According to GGA-PBEsol, MgPdAuZn (space group F4̄3m) has an incompressibility of 125 GPa.

At the HSE03 level, Y₃Sc₂Sb₃ (space group P6₃/mcm) shows an incompressibility of 73 GPa.